Simulation summary

* reactant complex of the gas-phase insertion MoHCp(CO)3 + SiH2 → Mo(SiH3)Cp(CO)3, singlet: PW6B95-D3(BJ)//ωB97X-D3(BJ) (remark: not checked against measurements) enthalpy at 298 K relative to the separated reactants -70.4 kJ/mol
* first intermediate of Ti–O bond scission in TiF3-OTi(OH)3 (TiO2 cluster model) by HF in water, 3 further explicit waters, etchant at 1 mol/L, a path on which the metal first binds the new group; at this point: with the bond whole and a new group other than water on the metal: ωB97M-V/SMD//B3LYP-D4 Ti-O Wiberg bond order (bond to the leaving group) 1.03, intrinsic atomic orbital charge on the central Ti 1.59 e, intrinsic atomic orbital charge on the leaving O -0.68 e
* a single Re adatom on diamond(111), with one H on each top C atom: GGA-PBEsol (remark: the same calculation in r2SCAN+rVV10 missed its lab check on barriers; it may desorb before it hops; the adatom is metastable, as it's lower once it enters or rearranges the surface; it may sink or react before it hops; it has partly or wholly broken a bond of the surface; assumes that the spin changes freely along the path) hopping diffusion barrier in the easiest direction 1.800 eV
* Au transport along the Σ11 (113)/[1-10] symmetric tilt grain boundary in face-centred cubic Ir: GGA-PBEsol (remark: the same calculation in r2SCAN missed its lab check) energy of the substitutional Au above the most stable state of Au there 0.00 eV, energy of the pair of substitutional Au and a vacancy on Ir sites above the most stable state of Au there 1.25 eV
* germanium-I, substitutional Co dopant, at the measured lattice, charge -2, spin 3/2, about Td symmetry, nucleus: Ge with 4 Ge at 2.44 to 2.46 Å, 10.11 Å from the atom with the most spin, mean of 12 alike: DD-PBE0 on HSE06 geometries (remark: the isotropic part lacks core polarization) isotropic ⁷³Ge hyperfine coupling a -1.34 MHz, axial ⁷³Ge hyperfine coupling b (A∥ = a + 2b) -0.07 MHz
* hydroxylated alpha-Al2O3 (0001) carrying 15.3 × 10¹⁴ bridging OH/cm², band of the antisymmetric Hf-O stretch of O bonded to two Al and Hf (mixed with the bend of OH bonded to two Al; skeletal bend at Al bonded to six O; the lower in wavenumber of 2 such; one mode per cell) at the reacting site after the step O-H* + (O)2HfCl2* → (O)3HfCl* + HCl (earlier: HfCl4 binds at O-H and loses Cl as HCl, then the grafted group loses Cl as HCl to another O-H), 1.4 nm² cell: rev-vdW-DF2 (remark: not checked against measurements; the product may have lower forms; less sure, as it couples to atoms that were held) infrared intensity (per cell, field normal to the surface) 0.0 km/mol
* interstitial O near the SiO2/4H-SiC interfaces on both polar faces, 0.3 Å into the 4H-SiC from interface 1, the Si face, (0001), of 4H-SiC against SiO2, bonded to 1 C + 1 Si at charge 0, bonded to 2 Si at charge -2: HISS (remark: one site in one model; shallow levels aren't counted; the defect moves or rebonds away from this site; its depth differs with its charge) stable charge with the Fermi level at the VBM of 4H-SiC 0.00 e, stable charge with the Fermi level at the CBM of 4H-SiC -2 e
* aqueous-phase reaction Si(OH)3-Si(GeH3)3 + H2O (Si–Si cleavage, SiGe cluster model), 3 further explicit waters, in pure water, an alternative to the lowest path found, associative path: PBE0-D3(BJ)/SMD//B3LYP-D4 (remark: this method missed its lab check) Gibbs energy barrier at 25 °C (largest rise from the reactants or any minimum reached first) 81.1 kJ/mol
* 4-atom niobium nucleus on the clean GaAs(110) surface, unreacted with the surface: HSE06+D3(BJ)//r2SCAN+rVV10 (remark: the same calculation in r2SCAN+rVV10 missed its lab check; a much lower form counts as reacted only by a slightly stretched bond; a larger cell may hold a lower, longer shape; rests on an intact structure that is metastable against reacting with the surface; the flat form isn't level) energy of the heaped or upright form less the flat-lying form 0.59 eV
* WCl5 on GaN(0001) terminated by a 3:1 mix of OH and H2O on the top Ga atoms, coverage 0.95 per nm², reacted: split into WOCl4 (with O from the surface, unbound) and Cl (on Ga), 1 W-Cl bond opened: ωB97M-V//r2SCAN+rVV10 (remark: not checked against measurements; the slab has an unscreened polarization field; the surface is metastable, as it has a lower form; other products may be lower) reactive adsorption energy from the gas (negative if exothermic) -2.42 eV
* a-InGaZnO (In:Ga:Zn = 1:3:6), O atom (bonded to 1 Ga and 3 Zn; 3.18 Å from the defect) at interstitial H (charge -1; as a hydroxyl; nearest metals Zn at 2.6 Å, Zn at 2.6 Å, Zn at 2.6 Å, Ga at 2.7 Å and Zn at 2.7 Å): LAK on r2SCAN geometries (remark: such values missed their lab check; a learned potential made the glass; metals trap two of the electrons, and in HSE06 such forms are almost never as stable as charge +1; includes a lasting rearrangement of the glass; the sign means little, as η is near 1) quadrupole coupling C_Q of ¹⁷O 3.43 MHz
* SiO2 glass with six Si atoms per OH group (represented by Si36O75H6), reaction Si-O + HBr → Si-Br + H-O of one molecule with one Si-O bond, at one 1.61 Å bond picked as typical, with the attacked Si bonded to 4 O, and the leaving O to 2 Si at an angle of 170° to the bond, at the transition state: r2SCAN+rVV10 (remark: the glass is a bond-switching model; the attacked bond doesn't fully break; a higher saddle may lie on the way) Bader charge of the attacked Si 3.22 e, Bader charge of the leaving O -1.54 e, Bader charge of the molecule's Br -0.68 e, Bader charge of the transferred H 0.69 e
* all-amorphous HfO2-on-In3GaZn2O8 stack, O atom (bonded to 2 Al at 1.78 to 1.82 Å and 1 Zn at 1.88 Å; bonded to the added Al; 1.2 Å into the amorphous HfO2 from the interface) at an O vacancy with 2 Al in place of 2 Hf beside it (charge 0; 1.1 Å into the amorphous HfO2 from the interface) in a stack: r2SCAN ΔSCF on HSE06 geometries (remark: atoms' shifts narrowly missed their lab check; one small model of the interface; includes a wider rearrangement of the stack; atoms move off their sites) core-level O 1s binding-energy shift (relative to the mean line inside the amorphous HfO2 without the defect) -0.06 eV
* niobium nitride (NbN) [P-6m2], Bi substitutional on N: r²SCAN Bader charge of Bi -0.59 e, magnetic moment of Bi 0 μB, relaxation volume 24.3 Å³, shortest Bi-Nb distance 2.48 Å, shortest Bi-N distance 2.97 Å
* a-InGaZnO (In:Ga:Zn = 3:1:1), Zn atom (bonded to 4 O; 3.98 Å from the defect) at an O vacancy (charge +2; the missing O was bonded to 3 In and 1 Zn; nearest metals In at 2.5 Å, In at 2.6 Å, Zn at 2.7 Å, In at 2.9 Å and In at 3.4 Å): HSE06 on r2SCAN geometries (remark: such values missed their lab check; a learned potential made the glass) quadrupole coupling C_Q of ⁶⁷Zn 19.3 MHz
* CH2CH2I adsorbed on Rh(111) precovered with 6.0 Cl per nm², 1.01 nm² cell: rev-vdW-DF2 net Bader charge on the adsorbate 0.17 e, work function change on adsorption -0.40 eV, highest harmonic wavenumber of the adsorbate 3056 cm-1
* TiN [Fm-3m], adsorbed atomic Cu on the (100) surface, unreconstructed, with the step along [010], on the vicinal (501) surface with terraces 10.5 Å wide, one Cu per 8.4 Å of step, with Cu in the terrace's middle, bonded to 1 N of the terrace and 2 Ti of the terrace: RPBE on rescaled PBEsol geometries (remark: not checked against measurements) energy relative to its best terrace site 0.09 eV
* monoclinic HfO2 [P21/c], Mg on Hf's site next to Y on Hf's site, charge -1, atom: Y with 7 O at 2.17 to 2.85 Å, part of the defect: PBEsol ΔSCF on r2SCAN geometries (remark: such values missed their lab check, which had only other elements) core-level Y 3d binding-energy shift (relative to Y on Hf's site at charge -1) 0.32 eV
* wurtzite aluminum nitride, Ir substitutional on Al, charge +1, spin 1/2, about C1 symmetry, nucleus: N with 3 Al at 1.87 to 1.92 Å and 1 Ir at 1.97 Å, 1.97 Å from the atom with the most spin: PBEsol on HSE06 geometries (remark: the sign means little, as η is near 1) quadrupole coupling eQVzz/h of ¹⁴N 1.64 MHz
* vacant Ga site near the interface of pseudomorphic In0.5Ga0.5As on InP(001), 2.3 Å into the In0.5Ga0.5As from interface 1, at a site bonded to 4 As: HISS (remark: one site in one model; shallow levels aren't counted; the defect moves or rebonds away from this site) stable charge with the Fermi level at the VBM of In0.5Ga0.5As 3 e, stable charge with the Fermi level at the CBM of In0.5Ga0.5As -3 e
* nitrogen-on-oxygen substitutional defect in amorphous indium-gallium-zinc oxide (In:Ga:Zn molar ratio of 2:1:3), at an O site originally bonded to Ga at 1.86 Å, Zn at 1.95 Å, Ga at 1.95 Å: r²SCAN (remark: a learned potential made the glass; not checked against measurements, and a related check on crystals missed; a single hole may be bound too weakly; one site in one model) transition level below conduction band (+1/0) 0.11 eV, transition level above valence band (+1/0) 1.01 eV
* the gas-phase dissociative electron attachment e⁻ + SnEt4 → SnEt3⁻ + C2H5: CCSD(T)//ωB97X-D3(BJ) (remark: not checked against measurements) thermochemical threshold energy at 0 K 1.14 eV
* α-quartz SiO2(10-10) surface with vicinal silanols at 7.6 per square nanometre, C atom (bonded to 3 H and Al; C-Al 1.95 Å) of intact adsorbed AlMe2Cl, coverage 0.76 per nm²: PBEsol ΔSCF on r2SCAN+rVV10 geometries (remark: its lab check passed, but had no case like this) core-level C 1s binding energy (from the vacuum level of the adsorbate-free surface, calibrated to one measured line) 288.69 eV
* Ga2O3 in the amorphous phase, Ga atom (neighbours O at 1.88, 1.91 and 1.91 Å; nearest metal Ga at 3.00 Å; 3.88 Å from the defect) with the most spin in its sphere at an O vacancy holding one H (charge 0; as H on metal; the missing O was bonded to 3 Ga; nearest metals Ga at 1.9 Å, Ga at 2.1 Å, Ga at 2.1 Å, Ga at 3.1 Å and Ga at 3.6 Å): HSE06 on r2SCAN geometries (remark: not checked against measurements; a learned potential made the glass; this method's Ga and In couplings were 30 to 70% too small in two measured radicals; the isotropic part lacks core polarization; this form is never the stable one in HSE06) isotropic ⁶⁹Ga hyperfine coupling 4485 MHz, principal ⁶⁹Ga hyperfine value (smallest in size) 4423 MHz, principal ⁶⁹Ga hyperfine value (middle in size) 4426 MHz, principal ⁶⁹Ga hyperfine value (largest in size) 4606 MHz
* initially bare Au(100), after adsorbing 23.8 F per nm², removal of one surface atom as AuF2(g), 1.34 nm² cell: r2SCAN+rVV10 (remark: not checked against measurements; a rebuilt layer, which a real surface needn't reach; an upper bound) removal energy (at the easiest site found, with any ligands taken from the surface) 2.54 eV
* the gas-phase ion-pair formation e⁻ + SeCl(NHtBu) → Se(NHtBu)⁺ + Cl⁻ + e⁻: ωB97M-V//ωB97X-D3(BJ) (remark: not checked against measurements) thermochemical threshold energy at 0 K 6.73 eV
* hexagonal boron nitride, C substitutional on B next to a Mg substitutional on B, at the measured lattice, charge -1, spin 1/2, about C1 symmetry, nucleus: B with 3 N at 1.44 to 1.46 Å, 2.48 Å from the atom with the most spin: r2SCAN on HSE06 geometries (remark: this charge is never the stable one; in a test radical the isotropic part was over 25% off the all-electron value) isotropic ¹¹B hyperfine coupling a 6.93 MHz, axial ¹¹B hyperfine coupling b (A∥ = a + 2b) 2.89 MHz
* cleavage of the Al–N bond by HCl in water for the AlCl2(H2O)-NH2 cluster model of AlN, 3 further explicit waters, etchant at 1 mol/L, its parts already together, a path on which the metal first binds the new group: DLPNO-CCSD(T)/CBS//B3LYP-D4 plus ωB97M-V/SMD solvation (remark: this method missed its lab check; includes the metal's uptake of water; the metal may hold too few waters) Gibbs energy of the reactant complex relative to the separated reactants (25 °C) -47.7 kJ/mol, Gibbs energy of the first transition state relative to the separated reactants (Al-Cl forms, 25 °C) -3.8 kJ/mol, Gibbs energy of the intermediate relative to the separated reactants (with the bond whole and a new group other than water on the metal, 25 °C) -24.5 kJ/mol, Gibbs energy of the second transition state relative to the separated reactants (Al-N breaks and H transfer, 25 °C) 36.0 kJ/mol, Gibbs energy of the product complex relative to the separated reactants (25 °C) -28.3 kJ/mol
* Ca2Pt2Cd [Immm], (111) top surface, current along [1-10], single crystal with fully diffuse surfaces: r2SCAN + a Boltzmann size-effect model (remark: not checked against measurements; its bulk resistivity comes from a calculation that missed its lab check) thin-film resistivity at 295 K (5 nm thick) 25.9 μΩ cm, thin-film resistivity at 295 K (10 nm thick) 18.0 μΩ cm, thin-film resistivity at 295 K (20 nm thick) 13.8 μΩ cm
* oxygen atom transfer between PtCl2(CO)2 and N2O to give PtOCl2(CO)2 and N2 in the gas phase: r2SCAN-D4//ωB97X-D3(BJ) (remark: the same calculation in ωB97M-V missed its lab check on transition metals' reaction enthalpies; a species has a lower, rearranged form; strong spin-orbit coupling is left out) reaction enthalpy at 298 K 165.3 kJ/mol
* Br transfer to the surface (MoBr4* → MoBr3* + Br*) on the Si-terminated Mo3Si(110) slab with a preadsorbed Cl layer of 7.4 atoms nm⁻², 1.35 nm² cell: optB88-vdW//rev-vdW-DF2 (remark: the same calculation in rev-vdW-DF2 missed its lab check on clean surfaces' barriers; the layer rearranges into a higher form than its reference, and a lower one may exist; it binds differently on the clean surface) energy of the transition state less that on the clean surface, both relative to the gas 2.63 eV
* amorphous Ga-Zn oxide (Ga:Zn = 5:1), Ga atom (bonded to 4 O; 3.28 Å from the defect) at interstitial H (charge -1; as H on metal; nearest metals Ga at 1.6 Å, Ga at 1.6 Å, Ga at 2.9 Å, Ga at 3.0 Å and Ga at 3.3 Å): r²SCAN (remark: not checked against measurements; a learned potential made the glass; usually not the lowest form at this charge; without the cell's charged background, about 0.2 eV higher per unit of positive charge; with the core hole its sign may differ) initial-state Ga 1s binding-energy shift (relative to its element's mean in the defect-free film) 0.03 eV, initial-state Ga 1s binding-energy shift (relative to the same atom without the defect) -0.12 eV